Calculated properties

* amorphous InGaZnO4 (a-InGaZnO4), O atom (bonded to 2 Ga and 2 Zn; to 2 Ga and 1 Zn without the defect; 3.66 Å from the defect) at an O vacancy (charge +2; the missing O was bonded to 1 Ga and 2 Zn; nearest metals Zn at 1.9 Å, Ga at 2.1 Å, Zn at 2.6 Å, Zn at 2.8 Å and Zn at 3.3 Å): r2SCAN (remark: such values missed their lab check; a learned potential made the glass) electric quadrupole coupling constant C_Q of the O-17 nucleus 2.52 MHz, EFG tensor asymmetry 0.39